First-principles data

| formula | symmetry | system | functional | remark | formation enthalpy [eV] |
|---|---|---|---|---|---|
| HgAg$_{2}$Se$_{2}$ | C2/m, #12 | Vac$_\text{Se}^{0}$, 35-atom cell, μ$_{i}$ = μ$_{i}$(pure element) | DFT-LDA | doubtful: it includes the strain energy of another functional's geometry | 1.59 |